Task: estimate the optB88-vdW//rev-vdW-DF2 result for the surface dissociation step AlH2(CH3)* + * → AlH(CH3)* + H* on Al/Ir-terminated IrAl(110) (remark: the same calculation in rev-vdW-DF2 missed its lab check).
Answer: apparent activation energy relative to the gas-phase reactant -3.46 eV